Q: What does r²SCAN give for HfTi3N4 (space group Pm-3m)?
A: The real part of the dielectric function at 633 nm is -9.1 and the imaginary dielectric function ε2(633 nm) is 2.1.

Q: What does r²SCAN give for LaPd8Al4 (space group I4/mmm)?
A: The real part of the dielectric function at 633 nm is -5.7 and the imaginary dielectric function ε2(633 nm) is 19.

Task: estimate the r²SCAN result for ScPt9In2 (space group #123).
Answer: real part of the dielectric function at 633 nm 3.8 and imaginary dielectric function ε2(633 nm) 41

Task: estimate the r²SCAN result for Ba3InAlSn2 (space group #44).
Answer: real part of the dielectric function at 633 nm 8.8 and imaginary dielectric function ε2(633 nm) 15

Task: estimate the r²SCAN result for CaIrGe2 (space group #63).
Answer: real part of the dielectric function at 633 nm 1.7 and imaginary dielectric function ε2(633 nm) 13

Q: What does r²SCAN give for LaIrSn2 (space group #71)?
A: The real part of the dielectric function at 633 nm is 8.6 and the imaginary dielectric function ε2(633 nm) is 15.

Q: What does r²SCAN give for Zr5Ru4Pd (space group #123)?
A: The real part of the dielectric function at 633 nm is 0.68 and the imaginary dielectric function ε2(633 nm) is 20.

Q: What does r²SCAN give for CaIrSi2 (space group Cmcm)?
A: The real part of the dielectric function at 633 nm is 0.60 and the imaginary dielectric function ε2(633 nm) is 13.

Q: What does r²SCAN give for Ti4Fe3Pt (space group P4/mmm)?
A: The real part of the dielectric function at 633 nm is 0.12 and the imaginary dielectric function ε2(633 nm) is 20.

Task: estimate the r²SCAN result for V2MnFe (space group #123).
Answer: real part of the dielectric function at 633 nm 6.3 and imaginary dielectric function ε2(633 nm) 18

Q: What does r²SCAN give for BaRh2Si2 (space group #70)?
A: The real part of the dielectric function at 633 nm is 0.10 and the imaginary dielectric function ε2(633 nm) is 9.6.

Task: estimate the r²SCAN result for Ru7B3 (space group #186).
Answer: real part of the dielectric function at 633 nm -18 and imaginary dielectric function ε2(633 nm) 30